DFT results

Crystal	Symmetry	Case	Method	Remark	Result
dried a-SiO$_{2}$ with strained, exposed Si atoms and 1.4 free OH groups per nm²	-	surface Si atom (bonded to 4 O, and to N of the adsorbate; 1.0 Å below the adsorbate-free surface's top heavy atom) beside intact adsorbed Sn(NMe2)4, surface coverage 0.69 nm⁻²	PBEsol ΔSCF on r2SCAN+rVV10 geometries	its lab check passed, but had no case like this; one small patch, and a learned potential made the glass; the surface is metastable, as it has a lower form	Si 2p3/2 binding energy (referenced to the vacuum level of the adsorbate-free surface, calibrated to one measured line) 108.33 eV; Si 2p3/2 core-level shift with respect to the substrate line -0.24 eV
polar orthorhombic hafnium oxide	Pca2$_{1}$, No. 29	substitutional Zr on the Hf site complexed with substitutional F on the O site (Zr$_\text{Hf}$–F$_\text{O}$), energetically preferred configuration in each charge state	HSE06	the supercell may bias an open shell's anisotropy; not checked against measurements	(+1/0) charge transition level above the VBM at -1.5% hydrostatic volume change 5.368 eV; (+1/0) charge transition level above the VBM at +1.5% hydrostatic volume change 5.265 eV; defect level E(+1/0) − E$_{v}$, (001) biaxial strain of -2% 5.336 eV; defect level E(+1/0) − E$_{v}$, (001) biaxial strain of +2% 5.279 eV; defect level E(+1/0) − E$_{v}$, uniaxially stressed along [100] to -1% strain 5.283 eV; defect level E(+1/0) − E$_{v}$, uniaxially stressed along [100] to +1% strain 5.342 eV